r²SCAN gives Ni5GeSe2 (space group I4/mmm) (remark: the magnetic order is undecided) a magnetic moment per atom of 0.0 Bohr magnetons per atom.
r²SCAN gives Hf5Pb3 (space group P6_3/mcm) a magnetic moment per atom of 0.0 Bohr magnetons per atom.
r²SCAN gives the (001) Mg2Ni4C surface (space group I4/mmm) (no spin) a work function of 4.2 eV.
HSE gives Ag7CuTa4Nb4O24 (space group I4mm) a formation energy from the elements of -2.0 eV per atom.
r²SCAN predicts that BaCa2V2O8 (space group R-3) has a crystal density of 4.19 g cm⁻³, a decomposition energy (negative if stable) of -10 meV per atom and a cohesive energy of the solid of 6.06 eV per atom.
r²SCAN predicts that the (20-23) Cu2ZrSn surface (space group P6_3/mmc) has a surface energy γ of 1.6 J/m^2.
r²SCAN gives TiSn2O6 (space group Cmmm) a crystal density of 6.09 g cm⁻³, a decomposition energy (negative if stable) of 34 meV per atom and a cohesive energy of the solid of 5.46 eV per atom.
r²SCAN predicts that the (010) NiIrO4 surface (space group P2/c) has a work function of 5.9 eV.
r²SCAN gives the (20-1) Zr2NiGa3 surface (space group Cm) a r²SCAN ΔE_ads(F) of -2.206 eV.
r²SCAN gives the (10-2) surface of AgHf14ZrO32 (space group P1) a surface energy γ of 1.5 J/m^2.
HSE06+D3 gives HgBeS2 (space group I-42d) a formation energy from the elements of -0.7 eV per atom.
r²SCAN gives the (111) Ni5Pt2 surface (space group C2/m) a surface energy γ of 2.1 J/m^2.
r²SCAN predicts that TlBa2SbO6 (space group Fm-3m) has an atomic volume of 15 Å^3/atom.
r²SCAN gives Y3Ir2In3 (space group P-62m) a modulus of rigidity of 39 GPa and an elastic modulus (E) of 102 GPa.
r²SCAN predicts that Heusler Pd2HfAl (space group Fm-3m) has an atomic volume of 16 Å^3/atom.
r²SCAN+rVV10 predicts that Sc2SeS2 (space group Immm) has an atomic volume of 22 Å^3/atom.